Relaxed structures from a DFT study of these cases:
- tetrakis(dimethylamido)hafnium adsorbed on a full inhibitor layer of butyltrihydroxysilane (bound by Si(nBu)(OH)3 + OH* → SiC4H11O3* + H2O; 4.2 per nm²) on amorphous HfO2 with 6.7 OH per nm²
- the reaction [C4H10O3Si]H* + Hf(NMe2)4 → [C4H10O3Si]Hf(NMe2)3* + HNMe2 (Hf(NMe2)4 = tetrakis(dimethylamido)hafnium) at a full inhibitor layer of butyltrihydroxysilane (bound by Si(nBu)(OH)3 + OH* → SiC4H11O3* + H2O; 4.2 per nm²) on amorphous HfO2 with 6.7 OH per nm²
- the reaction Hf(NMe2)4 → HfC8H24N4(H)* (in which the surface's O-H bond parts, with what it took from the surface in brackets; Hf(NMe2)4 = tetrakis(dimethylamido)hafnium) at a full inhibitor layer of butyltrihydroxysilane (bound by Si(nBu)(OH)3 + OH* → SiC4H11O3* + H2O; 4.2 per nm²) on amorphous HfO2 with 6.7 OH per nm²
- the reaction O-H* + Hf(NMe2)4 → O-Hf(NMe2)3* + HNMe2 (Hf(NMe2)4 = tetrakis(dimethylamido)hafnium) at a full inhibitor layer of butyltrihydroxysilane (bound by Si(nBu)(OH)3 + OH* → SiC4H11O3* + H2O; 4.2 per nm²) on amorphous HfO2 with 6.7 OH per nm²
- tetrakis(dimethylamido)hafnium adsorbed on a full inhibitor layer of butyltrihydroxysilane (bound by Si(nBu)(OH)3 + OH* → SiC4H11O3* + H2O; 4.2 per nm²), less one molecule per cell, on amorphous HfO2 with 6.7 OH per nm²
- the reaction Hf(NMe2)4 → HfC8H24N4(H)* (in which the surface's O-H bond parts, with what it took from the surface in brackets; Hf(NMe2)4 = tetrakis(dimethylamido)hafnium) at a full inhibitor layer of butyltrihydroxysilane (bound by Si(nBu)(OH)3 + OH* → SiC4H11O3* + H2O; 4.2 per nm²), less one molecule per cell, on amorphous HfO2 with 6.7 OH per nm²
- the reaction [C4H10O3Si]H* + Hf(NMe2)4 → [C4H10O3Si]Hf(NMe2)3* + HNMe2 (Hf(NMe2)4 = tetrakis(dimethylamido)hafnium) at a full inhibitor layer of butyltrihydroxysilane (bound by Si(nBu)(OH)3 + OH* → SiC4H11O3* + H2O; 4.2 per nm²), less one molecule per cell, on amorphous HfO2 with 6.7 OH per nm²
- the reaction O-H* + Hf(NMe2)4 → O-Hf(NMe2)3* + HNMe2 (Hf(NMe2)4 = tetrakis(dimethylamido)hafnium) at a full inhibitor layer of butyltrihydroxysilane (bound by Si(nBu)(OH)3 + OH* → SiC4H11O3* + H2O; 4.2 per nm²), less one molecule per cell, on amorphous HfO2 with 6.7 OH per nm²

They can include metastable forms and reference structures, such as a clean host or a free molecule. Learned potentials proposed many of the starting structures, and made any amorphous part.

A slab (C28H88Hf29N4O73Si5), relaxed in r2SCAN+rVV10 with the first 49 atoms held:
227
Lattice="11.0452 0 0 -0.3012 10.8186 0 0 0 37.5" pbc="T T F"
H 3.936 6.808 6
O 4.147 7.473 6.655
H 0.503 1.544 7.021
H 2.618 3.776 7.005
O 1.034 0.885 7.479
O 1.971 3.436 7.627
H 6.892 8.544 7.691
O 1.544 9.102 7.87
O 9.528 8.735 8.066
Hf 3.057 7.979 8.209
H 4.377 10.627 8.22
O 2.018 6.307 8.3
O 4.565 9.685 8.312
O 6.901 8.257 8.61
Hf -0.088 9.996 8.559
O 10.165 4.413 8.75
Hf 2.333 1.742 8.914
O 4.261 1.958 8.916
Hf 1.026 4.792 8.981
H 6.879 6.044 8.958
O 9.872 0.572 9.287
O 6.962 5.309 9.578
O 7.571 2.533 9.751
Hf 8.725 8.243 9.782
O 1.72 0.124 9.932
Hf 5.617 9.168 10.042
O 1.548 3.061 10.13
Hf 8.717 4.309 10.109
O 3.958 7.954 10.117
Hf 5.618 2.347 10.356
O 9.403 6.454 10.39
O 10.53 9.066 10.431
O 5.564 0.263 10.567
Hf 8.797 1.012 10.78
O 7.66 9.826 10.836
O 0.983 5.385 10.872
O 5.046 4.194 10.951
O 6.887 7.56 10.973
O 9.74 2.813 11.216
Hf 6.206 5.764 11.69
O 1.466 8.172 11.661
Hf 0.733 10.249 11.7
Hf -0.152 6.857 11.828
Hf 0.517 3.438 11.92
O 7.726 4.499 11.956
O 4.279 2.079 12.061
O 6.846 1.814 12.203
Hf 3.387 7.977 12.179
O 5.192 9.052 12.168
O 10.018 0.154 12.232
O 1.033 1.48 12.312
O 4.172 6.144 12.362
O 2.876 10.233 12.503
Hf 5.214 0.318 12.647
O 10.285 5.043 12.629
O 9.37 8.092 12.717
Hf 7.364 8.738 12.73
Hf 4.026 3.946 12.807
O 2.068 4.078 13.167
O 6.703 6.928 13.436
O 6.713 10.496 13.529
Hf 7.476 3.178 13.567
O 5.786 4.331 13.609
O 0.51 9.846 13.751
Hf 10.827 1.082 13.937
O 0.341 6.893 13.938
O 8.916 1.804 14.151
O -0.003 3.16 14.162
O 2.888 8.182 14.263
Hf 10.219 5.125 14.645
Hf 2.371 10.256 14.571
O 4.52 0.247 14.652
O 3.862 2.865 14.728
O 8.168 4.772 14.732
Hf 10.08 8.531 14.675
O 7.966 8.75 14.799
O 1.69 1.254 14.938
H 5.608 5.023 15.095
Hf 8.023 0.217 15.182
O 6.674 1.954 15.2
Hf 1.88 3.392 15.156
O 3.243 5.226 15.29
Hf 7.38 6.697 15.29
O 9.707 10.512 15.291
Hf 1.964 6.779 15.443
O 9.371 6.792 15.581
O 0.799 5.078 15.818
O 5.768 5.54 15.94
Hf 4.897 1.795 15.985
O 0.478 8.176 16.207
H 8.603 3.979 16.345
H 0.679 1.361 16.607
H 0.953 8.946 16.599
O 2.113 10.047 16.604
O 9.527 3.955 16.655
O 6.664 10.33 16.715
O 0.394 2.257 16.855
O 8.926 1.394 17.129
O 2.777 3.496 17.114
O 6.777 7.673 17.056
Hf 4.094 5.19 17.189
O 2.978 6.915 17.219
Si 9.96 2.601 17.497
O 5.327 3.301 17.471
O 4.369 0.647 17.6
H 8.12 1.355 17.75
H 9.405 9.575 17.738
Si 7 9.147 17.754
H 2.414 3.147 17.93
H 6.186 6.963 17.88
H 3.247 8.166 17.925
Si 2.876 10.45 17.966
O 5.601 6.228 18.523
C 8.707 9.161 18.475
H 6.378 0.651 18.552
O 6.936 1.446 18.605
H 0.105 5.895 18.559
H 9.001 8.113 18.606
O 3.406 8.987 18.573
H 7.118 4.828 18.69
H 0.193 8.259 18.694
Si 6.133 2.877 18.81
H 5.027 9.229 18.789
O 7.375 3.939 18.975
O 5.976 9.313 19.021
H 1.034 0.068 19.09
H 2.04 1.484 19.089
H 2.079 7.042 19.194
C 2.065 0.402 19.268
C 10.187 3.075 19.271
H 9.835 4.108 19.254
O 3.655 5.021 19.316
H 0.228 3.125 19.413
H 1.301 4.932 19.444
C 0.6 5.758 19.528
H 8.629 0.068 19.715
C 0.453 8.121 19.746
C 8.823 9.918 19.8
Si 4.779 5.998 19.933
N 1.347 6.965 19.904
H 3.804 8.079 19.866
H 4.513 1.675 19.978
H 9.874 10.146 20.013
H 0.923 9.021 20.125
H 8.542 2.144 20.337
C 5.147 2.498 20.321
H -0.146 5.556 20.296
H 10.59 7.931 20.314
C 9.582 2.416 20.507
O 4.026 7.379 20.542
H 4.465 3.296 20.591
C 2.433 0.173 20.741
H 10.106 1.49 20.734
H 7.185 8.95 20.772
H 6.812 5.091 20.923
H 2.341 9.932 20.941
H 3.37 0.677 20.976
C 8.225 9.185 20.995
H 8.732 8.221 21.133
H 6.455 1.06 21.261
H 1.81 4.173 21.302
C 5.869 5.451 21.345
H 0.428 0.101 21.477
H 1.116 1.701 21.469
C 6.019 2.035 21.5
H 6.86 2.723 21.641
H 8.94 4.171 21.553
C 1.348 0.655 21.696
C 9.667 3.363 21.703
H 10.649 3.846 21.713
H 5.406 4.572 21.797
H 4.615 9.198 21.926
H 3.036 3.17 22.044
Hf 2.325 6.899 22.034
H 8.05 0.131 22.131
H 6.597 7.363 22.085
C 2.3 3.95 22.254
C 8.288 10.012 22.268
H 0.083 8.881 22.405
C 6.159 6.44 22.473
H 9.311 10.273 22.547
H 4.385 1.281 22.65
C 5.237 1.945 22.802
N 2.894 5.148 22.815
H 1.55 3.517 22.933
C 9.439 2.684 23.043
H 4.808 2.926 23.006
H 8.059 5.624 23.045
H 5.222 6.731 22.957
N 0.541 6.917 23.027
H 9.741 7.933 22.952
C 4.318 9.206 22.974
H 8.501 2.132 23.054
C 10.805 8.129 23.129
H 7.835 9.492 23.116
C 1.691 0.491 23.168
N 3.227 8.288 23.242
H 10.236 1.967 23.252
H 4.034 10.228 23.252
H 1.725 10.291 23.362
H 2.485 1.174 23.477
C 7.091 5.832 23.515
H 5.204 8.95 23.574
H 0.826 0.684 23.807
H 6.696 4.855 23.823
H 10.01 5.728 23.773
H 6.534 0.548 23.853
H 9.413 3.405 23.864
H 0.573 5.008 23.918
C 6.022 1.496 24.026
C 0.024 5.945 23.967
H 4.367 4.338 24.119
C 3.455 4.945 24.136
H -0.159 8.582 24.131
H 6.774 2.235 24.308
H 7.716 7.681 24.464
H 3.711 5.899 24.593
C 7.286 6.715 24.739
C 2.903 8.355 24.658
H 2.735 4.432 24.792
H 5.357 1.36 24.883
H 2.06 7.708 24.904
H 0.083 6.32 25.003
H 2.655 9.379 24.974
H 6.331 6.91 25.234
H 3.764 8.043 25.27
H 7.954 6.254 25.469

A slab (C20H64Hf28O73Si5), relaxed in r2SCAN+rVV10 with the first 49 atoms held:
190
Lattice="11.0452 0 0 -0.3012 10.8186 0 0 0 32.5" pbc="T T F"
H 3.936 6.808 6
O 4.147 7.473 6.655
H 0.503 1.544 7.021
H 2.618 3.776 7.005
O 1.034 0.885 7.479
O 1.971 3.436 7.627
H 6.892 8.544 7.691
O 1.544 9.102 7.869
O 9.528 8.735 8.066
Hf 3.057 7.979 8.209
H 4.377 10.627 8.22
O 2.018 6.307 8.3
O 4.565 9.685 8.312
O 6.901 8.257 8.61
Hf -0.088 9.996 8.559
O 10.165 4.413 8.75
Hf 2.333 1.742 8.914
O 4.261 1.958 8.916
Hf 1.026 4.792 8.981
H 6.879 6.044 8.958
O 9.872 0.572 9.287
O 6.962 5.309 9.578
O 7.571 2.533 9.751
Hf 8.725 8.243 9.782
O 1.72 0.124 9.932
Hf 5.617 9.168 10.042
O 1.548 3.061 10.13
Hf 8.717 4.309 10.109
O 3.958 7.954 10.117
Hf 5.618 2.347 10.356
O 9.403 6.454 10.389
O 10.53 9.066 10.431
O 5.564 0.263 10.567
Hf 8.797 1.012 10.78
O 7.66 9.826 10.836
O 0.983 5.385 10.872
O 5.046 4.194 10.951
O 6.887 7.56 10.973
O 9.74 2.813 11.216
Hf 6.206 5.764 11.69
O 1.466 8.172 11.661
Hf 0.733 10.249 11.7
Hf -0.152 6.857 11.828
Hf 0.517 3.438 11.92
O 7.726 4.499 11.956
O 4.279 2.079 12.061
O 6.846 1.814 12.203
Hf 3.387 7.977 12.179
O 5.192 9.052 12.168
O 10.042 0.155 12.211
O 1.055 1.486 12.34
O 4.176 6.143 12.37
O 2.886 10.221 12.51
O 10.259 5.044 12.589
Hf 5.223 0.323 12.665
O 9.354 8.104 12.73
Hf 4.003 3.949 12.789
Hf 7.335 8.736 12.765
O 2.032 4.119 13.164
O 6.74 6.909 13.472
Hf 7.443 3.164 13.594
O 5.773 4.331 13.609
O 6.69 10.487 13.599
O 0.507 9.842 13.745
Hf 10.806 1.063 13.932
O 0.344 6.878 13.897
O 8.869 1.734 14.117
O -0.057 3.145 14.133
O 2.88 8.15 14.227
O 3.8 2.888 14.629
Hf 10.202 5.129 14.577
Hf 2.378 10.253 14.575
O 4.49 0.305 14.658
Hf 10.057 8.547 14.659
O 8.216 4.669 14.857
O 7.932 8.754 14.871
O 1.647 1.214 15.01
Hf 1.826 3.375 15.138
H 5.565 5.111 15.055
O 6.619 1.931 15.223
Hf 8.035 0.257 15.279
O 3.165 5.195 15.338
O 9.695 10.493 15.27
Hf 7.399 6.703 15.375
Hf 1.903 6.771 15.352
O 9.395 6.779 15.521
O 0.737 5.052 15.79
O 5.715 5.604 15.916
Hf 4.802 1.904 15.991
O 0.485 8.174 16.139
H 8.649 4.033 16.458
H 0.658 1.513 16.621
H 1.003 8.896 16.567
O 2.311 9.817 16.562
O 0.316 2.405 16.818
O 8.866 1.376 16.947
O 2.909 3.241 16.992
O 6.723 10.172 17.015
O 2.993 6.933 17.113
O 9.281 3.991 17.211
Hf 4.091 5.081 17.165
O 7.043 7.54 17.222
O 4.286 0.734 17.528
Si 9.857 2.48 17.549
O 5.402 3.385 17.486
H 6.712 0.097 17.629
H 3.231 7.74 17.6
H 2.559 2.948 17.841
H 7.747 1.498 17.893
H 9.762 9.04 17.923
Si 2.926 10.422 17.931
Si 7.272 8.922 18.029
H 6.011 6.842 18.269
H 0.946 0.2 18.42
O 6.89 1.433 18.437
H 0.363 5.793 18.448
H 9.089 6.496 18.426
H 0.412 7.54 18.441
O 5.239 6.301 18.585
O 3.743 9.173 18.646
H 7.917 4.25 18.659
C 8.987 9.141 18.691
Si 6.16 2.842 18.846
C 1.848 0.194 19.044
C 0.1 6.678 19.03
O 3.408 4.884 19.139
H 5.357 9.148 19.123
H 9.05 10.17 19.067
H 2.019 1.238 19.335
O 7.255 3.968 19.309
C 9.653 6.746 19.33
O 6.306 9.014 19.335
C 10.096 2.291 19.376
H 3.382 8.609 19.366
H 10.448 1.266 19.545
H 0.968 3.322 19.462
C 9.22 8.124 19.835
H 9.12 2.354 19.87
Si 4.299 5.957 19.931
H 0.693 6.663 19.949
C 0.023 3.279 20.019
H 10.655 4.288 19.956
H 4.571 1.51 20.06
H 9.385 5.987 20.074
H 1.204 9.119 20.055
C 5.165 2.387 20.341
C 1.265 10.184 20.304
O 3.376 7.275 20.377
H 8.307 8.039 20.431
H 9.987 8.505 20.518
H 4.452 3.154 20.643
H 0.277 10.448 20.701
H 3.295 10.139 21.041
H 6.168 4.949 21.069
H 6.77 1.206 21.183
H 3.599 7.615 21.249
H 6.22 7.557 21.314
C 5.336 5.567 21.414
C 2.292 10.39 21.408
H 0.696 1.929 21.549
C 6.108 2.021 21.5
C 0.332 2.96 21.478
H 2.287 3.881 21.492
H 2.638 0.637 21.659
H 6.763 2.87 21.727
H 0.999 4.945 22.045
H 10.447 2.994 22.057
C 1.361 3.913 22.072
H 4.779 4.968 22.143
C 5.898 6.838 22.076
H 7.863 6.064 22.423
H 1.888 8.514 22.43
H 4.778 0.72 22.576
H 5.113 7.343 22.658
C 1.972 9.582 22.658
C 5.386 1.607 22.777
H 7.946 8.534 22.893
C 7.074 6.555 23.005
H 4.685 2.398 23.069
H 1.595 3.664 23.109
H 1.013 9.889 23.083
H 2.733 9.709 23.431
H 7.04 0.512 23.65
C 7.617 7.82 23.653
H 6.767 5.836 23.773
C 6.352 1.318 23.919
H 6.954 2.199 24.154
H 8.468 7.608 24.302
H 6.851 8.313 24.257
H 5.827 1.019 24.828

A slab (C28H88Hf29N4O73Si5), relaxed in r2SCAN+rVV10 with the first 49 atoms held:
227
Lattice="11.0452 0 0 -0.3012 10.8186 0 0 0 37.5" pbc="T T F"
H 3.936 6.808 6
O 4.147 7.473 6.655
H 0.503 1.544 7.021
H 2.618 3.776 7.005
O 1.034 0.885 7.479
O 1.971 3.436 7.627
H 6.892 8.544 7.691
O 1.544 9.102 7.87
O 9.528 8.735 8.066
Hf 3.057 7.979 8.209
H 4.377 10.627 8.22
O 2.018 6.307 8.3
O 4.565 9.685 8.312
O 6.901 8.257 8.61
Hf -0.088 9.996 8.559
O 10.165 4.413 8.75
Hf 2.333 1.742 8.914
O 4.261 1.958 8.916
Hf 1.026 4.792 8.981
H 6.879 6.044 8.958
O 9.872 0.572 9.287
O 6.962 5.309 9.578
O 7.571 2.533 9.751
Hf 8.725 8.243 9.782
O 1.72 0.124 9.932
Hf 5.617 9.168 10.042
O 1.548 3.061 10.13
Hf 8.717 4.309 10.109
O 3.958 7.954 10.117
Hf 5.618 2.347 10.356
O 9.403 6.454 10.39
O 10.53 9.066 10.431
O 5.564 0.263 10.567
Hf 8.797 1.012 10.78
O 7.66 9.826 10.836
O 0.983 5.385 10.872
O 5.046 4.194 10.951
O 6.887 7.56 10.973
O 9.74 2.813 11.216
Hf 6.206 5.764 11.69
O 1.466 8.172 11.661
Hf 0.733 10.249 11.7
Hf -0.152 6.857 11.828
Hf 0.517 3.438 11.92
O 7.726 4.499 11.956
O 4.279 2.079 12.061
O 6.846 1.814 12.203
Hf 3.387 7.977 12.179
O 5.192 9.052 12.168
O 10.059 0.156 12.202
O 1.068 1.494 12.349
O 4.17 6.14 12.365
O 2.892 10.22 12.522
O 10.265 5.039 12.597
Hf 5.208 0.324 12.665
O 9.355 8.102 12.714
Hf 4.002 3.948 12.794
Hf 7.332 8.735 12.753
O 2.034 4.121 13.186
O 6.726 6.91 13.461
Hf 7.431 3.169 13.584
O 5.766 4.34 13.607
O 6.686 10.493 13.564
O 0.521 9.847 13.745
Hf 10.824 1.071 13.933
O 0.343 6.881 13.9
O 8.876 1.744 14.067
O -0.044 3.145 14.169
O 2.889 8.141 14.228
Hf 10.205 5.128 14.586
Hf 10.056 8.549 14.64
Hf 2.391 10.243 14.596
O 4.493 0.32 14.667
O 3.803 2.897 14.671
O 7.932 8.759 14.84
O 8.203 4.675 14.85
O 1.652 1.202 15.052
H 5.491 5.139 15.135
Hf 8.035 0.266 15.212
O 6.615 1.944 15.207
Hf 1.841 3.396 15.181
O 9.69 10.496 15.238
O 3.176 5.216 15.401
Hf 7.382 6.688 15.351
Hf 1.906 6.774 15.367
O 9.384 6.785 15.509
O 0.738 5.071 15.794
Hf 4.815 1.911 16.023
O 5.689 5.643 15.969
O 0.483 8.2 16.129
H 8.688 4.013 16.344
H 0.7 1.51 16.612
H 1.008 8.894 16.583
O 2.421 9.741 16.567
O 8.88 1.401 16.85
O 0.359 2.391 16.869
O 6.63 10.203 16.888
O 2.862 3.33 17.076
O 9.359 3.993 17.072
O 2.84 6.906 17.215
O 7.028 7.576 17.16
Hf 4.068 5.142 17.283
H 6.636 0.126 17.512
Si 9.868 2.477 17.503
O 5.364 3.431 17.492
H 9.711 8.922 17.517
O 4.238 0.76 17.578
H 7.736 1.515 17.719
H 10.425 6.694 17.71
H 3.08 7.698 17.719
H 2.531 2.962 17.901
Si 7.278 8.991 17.885
Si 2.941 10.381 17.962
H 5.969 6.97 18.227
O 6.867 1.476 18.253
H 8.089 4.245 18.309
C 9.048 9.289 18.305
H 9.211 10.367 18.371
O 5.152 6.525 18.563
H 0.628 10.236 18.553
H 1.467 1.065 18.693
Si 6.278 2.923 18.757
C 10.534 6.503 18.775
O 3.761 9.185 18.774
H 10.612 5.423 18.901
C 1.741 0.038 18.957
O 7.455 4.022 19.011
H 8.424 6.738 19.14
H 0.449 6.938 19.08
H 5.467 9.191 19.143
C 9.903 2.123 19.326
O 3.559 4.947 19.308
O 6.436 9.118 19.267
H 10.537 1.23 19.399
H 3.45 8.663 19.545
H 8.899 1.753 19.558
C 9.371 7.083 19.57
C 9.396 8.61 19.632
H 10.399 8.931 19.938
Si 4.445 6.095 20.055
H 5.023 1.561 20.222
H 0.273 3.482 20.28
C 5.545 2.505 20.4
C 10.308 3.084 20.442
H 8.706 8.969 20.403
H 9.628 3.944 20.452
C 1.469 10.733 20.483
H 6.574 5.059 20.603
H 9.369 6.691 20.589
H 3.36 1.307 20.82
H 4.803 3.22 20.751
O 3.541 7.248 20.77
H 2.048 9.85 20.79
H 1.775 2.018 20.914
H 0.978 7.92 20.908
H 0.45 10.569 20.854
H 1.412 5.676 21.148
C 2.352 1.128 21.189
H 7.134 1.294 21.203
C 5.832 5.596 21.194
H 4.767 9.291 21.178
H 7.448 3.015 21.325
H 6.965 7.45 21.311
C 6.664 2.258 21.432
H 10.754 5.881 21.593
H 10.879 1.472 21.732
C 10.235 2.353 21.782
H 9.223 1.964 21.904
H 5.43 4.882 21.916
C 0.731 6.142 21.863
N 0.95 7.6 21.873
C 6.536 6.699 21.984
H 9.959 8.167 22.082
C 5.022 9.727 22.139
H 4.785 10.796 22.105
H 2.8 4.361 22.221
H 8.509 5.881 22.317
H 6.112 9.636 22.253
H 5.813 7.237 22.606
C -0.133 8.286 22.597
C 2.384 0.95 22.697
H 0.099 9.345 22.698
C 6.205 2.262 22.889
H 0.597 3.547 22.903
H 0.911 5.758 22.871
C 7.625 6.149 22.907
Hf 3.049 7.499 22.862
H 2.996 0.082 22.96
H 5.273 1.698 22.99
C 10.616 3.188 22.99
H 1.382 0.785 23.102
H 9.959 4.055 23.1
H 2.801 1.82 23.205
H 5.967 3.29 23.174
H 4.063 3.67 23.221
C 3.239 4.39 23.221
N 4.317 9.054 23.217
H 7.28 5.21 23.354
H 7.548 0.704 23.586
N 3.694 5.712 23.579
H -0.204 7.854 23.59
H 8.242 8.111 23.615
C 7.244 1.718 23.859
H 8.138 2.345 23.867
H 10.553 2.606 23.913
H 2.49 4.006 23.937
C 7.993 7.125 24.018
C 4.771 9.551 24.499
H 5.422 5.093 24.633
H 8.845 6.777 24.608
H 5.86 9.43 24.604
H 2.034 9.922 24.64
H 4.56 10.627 24.613
H 7.149 7.26 24.698
N 2.016 7.816 24.662
C 4.499 5.673 24.783
H 6.854 1.685 24.879
H 1.725 5.781 25.129
H 4.785 6.68 25.093
C 1.618 9.095 25.213
H 0.521 9.221 25.242
H 4.283 9.022 25.316
H 0.339 6.82 25.511
C 1.444 6.772 25.487
H 3.955 5.209 25.62
H 1.964 9.203 26.254
H 1.771 6.858 26.535

A slab (C26H81Hf29N3O73Si5), relaxed in r2SCAN+rVV10 with the first 49 atoms held:
217
Lattice="11.0452 0 0 -0.3012 10.8186 0 0 0 37.5" pbc="T T F"
H 3.936 6.808 6
O 4.147 7.473 6.655
H 0.503 1.544 7.021
H 2.618 3.776 7.005
O 1.034 0.885 7.479
O 1.971 3.436 7.627
H 6.892 8.544 7.691
O 1.544 9.102 7.87
O 9.528 8.735 8.066
Hf 3.057 7.979 8.209
H 4.377 10.627 8.22
O 2.018 6.307 8.3
O 4.565 9.685 8.312
O 6.901 8.257 8.61
Hf -0.088 9.996 8.559
O 10.165 4.413 8.75
Hf 2.333 1.742 8.914
O 4.261 1.958 8.916
Hf 1.026 4.792 8.981
H 6.879 6.044 8.958
O 9.872 0.572 9.287
O 6.962 5.309 9.578
O 7.571 2.533 9.751
Hf 8.725 8.243 9.782
O 1.72 0.124 9.932
Hf 5.617 9.168 10.042
O 1.548 3.061 10.13
Hf 8.717 4.309 10.109
O 3.958 7.954 10.117
Hf 5.618 2.347 10.356
O 9.403 6.454 10.39
O 10.53 9.066 10.431
O 5.564 0.263 10.567
Hf 8.797 1.012 10.78
O 7.66 9.826 10.836
O 0.983 5.385 10.872
O 5.046 4.194 10.951
O 6.887 7.56 10.973
O 9.74 2.813 11.216
Hf 6.206 5.764 11.69
O 1.466 8.172 11.661
Hf 0.733 10.249 11.7
Hf -0.152 6.857 11.828
Hf 0.517 3.438 11.92
O 7.726 4.499 11.956
O 4.279 2.079 12.061
O 6.846 1.814 12.203
Hf 3.387 7.977 12.179
O 5.192 9.052 12.168
O 10.052 0.158 12.208
O 1.064 1.49 12.356
O 4.172 6.14 12.365
O 2.89 10.222 12.515
O 10.265 5.039 12.595
Hf 5.218 0.326 12.666
O 9.353 8.105 12.72
Hf 4.001 3.951 12.791
Hf 7.331 8.736 12.759
O 2.031 4.118 13.175
O 6.736 6.907 13.466
Hf 7.432 3.167 13.593
O 5.767 4.337 13.611
O 6.687 10.491 13.587
O 0.512 9.847 13.746
Hf 10.814 1.066 13.939
O 0.341 6.883 13.896
O 8.87 1.741 14.093
O -0.051 3.142 14.165
O 2.884 8.141 14.213
O 3.799 2.892 14.647
Hf 10.206 5.131 14.582
Hf 10.053 8.552 14.646
Hf 2.387 10.251 14.578
O 4.492 0.32 14.662
O 8.213 4.67 14.859
O 7.93 8.753 14.854
O 1.642 1.201 15.061
H 5.532 5.133 15.089
Hf 8.031 0.27 15.248
O 6.609 1.94 15.226
Hf 1.832 3.386 15.159
Hf 1.906 6.776 15.348
O 9.685 10.495 15.258
O 3.174 5.211 15.353
Hf 7.397 6.697 15.363
O 9.394 6.783 15.516
O 0.742 5.064 15.787
O 5.704 5.629 15.939
Hf 4.791 1.914 16.018
O 0.481 8.196 16.126
H 8.684 4.035 16.404
O 2.451 9.696 16.524
H 1.009 8.892 16.572
H 0.671 1.529 16.667
O 8.873 1.409 16.897
O 0.336 2.414 16.91
O 2.886 3.292 17.023
O 6.719 10.183 16.973
O 9.32 4.01 17.16
Hf 4.077 5.116 17.211
O 2.89 6.907 17.167
O 7.062 7.559 17.196
O 5.371 3.412 17.493
H 6.705 0.098 17.59
O 4.19 0.773 17.565
Si 9.847 2.493 17.562
H 3.143 7.706 17.649
H 9.803 8.935 17.693
H 7.73 1.521 17.787
H 2.541 2.943 17.853
Si 2.951 10.341 17.919
H 0.023 6.986 17.981
Si 7.341 8.948 17.968
H 5.993 6.934 18.196
O 6.874 1.479 18.344
H 0.969 0.286 18.394
H 8.035 4.289 18.409
O 5.18 6.464 18.528
C 9.098 9.195 18.488
H -0.071 5.415 18.744
O 3.865 9.205 18.714
H 9.238 10.262 18.687
Si 6.25 2.927 18.795
H 8.742 6.545 18.804
C -0.154 6.486 18.932
C 1.44 10.583 18.97
O 7.374 4.071 19.088
H 5.483 9.186 19.13
H 1.046 9.564 19.105
O 3.5 4.929 19.215
O 6.443 9.073 19.316
C 9.87 2.174 19.402
H 3.498 8.636 19.427
H 10.582 1.351 19.54
C 9.529 6.865 19.495
H 8.895 1.716 19.604
H 3.118 2.059 19.577
H 1.407 2.405 19.638
H 0.651 6.772 19.617
C 9.406 8.371 19.756
Si 4.364 6.078 19.949
C 2.222 1.928 20.189
H 10.345 8.726 20.198
C 1.924 0.442 20.325
H 4.911 1.647 20.312
C 5.453 2.589 20.43
H 0.036 3.717 20.376
H 9.355 4.011 20.408
H 9.344 6.314 20.423
C 10.11 3.224 20.49
O 3.429 7.296 20.536
H 8.626 8.566 20.499
H 4.709 3.341 20.675
H 1.024 0.306 20.934
H 6.367 5.047 20.851
H 2.434 10.776 20.889
H 6.671 7.56 21.165
C 5.591 5.68 21.282
H 5.263 9.466 21.317
H 7.02 1.497 21.436
H 2.61 3.689 21.372
C 2.416 2.625 21.522
H 7.246 3.229 21.479
C 6.485 2.447 21.562
H 4.957 0.25 21.726
C 10.02 2.587 21.876
C 6.251 6.898 21.928
H 10.759 1.783 21.954
H 9.05 2.098 21.977
H 0.497 6.273 21.999
H 3.264 2.203 22.064
H 5.09 5.097 22.062
H 10.146 7.33 22.066
C 4.965 10.107 22.145
H 1.539 2.522 22.16
H 8.169 6.062 22.399
Hf 2.898 7.852 22.409
H 5.505 7.498 22.465
H 10.427 9.7 22.501
C 0.046 7.098 22.564
N 0.92 8.257 22.589
H 5.858 10.28 22.762
H 0.138 4.073 22.94
C 7.335 6.531 22.934
N 3.904 9.498 22.919
C 5.896 2.51 22.97
C 10.211 3.584 23.007
H 9.451 4.369 22.968
H 8.207 8.514 23.039
H 5.127 1.745 23.091
H 5.382 3.467 23.101
H 1.952 5.05 23.134
C 0.248 9.421 23.121
H 0.922 10.279 23.151
H 6.951 5.771 23.624
H 10.855 6.726 23.573
C 7.823 7.744 23.714
N 3.332 6.471 23.843
H 3.464 0.385 23.944
H 7.491 1.408 23.951
H 10.147 3.105 23.987
H 7.677 3.158 24.02
H 3.341 4.359 23.966
C 2.639 5.207 23.967
C 6.945 2.349 24.061
H -0.13 9.246 24.141
C 3.583 10.206 24.14
H 7.004 8.191 24.284
H 8.62 7.489 24.415
H 2.845 9.649 24.729
H 4.804 7.592 24.839
H 4.477 10.339 24.767
H 2.053 5.146 24.897
H 5.025 5.837 24.938
C 4.275 6.643 24.929
H 6.492 2.358 25.055
H 3.771 6.623 25.907
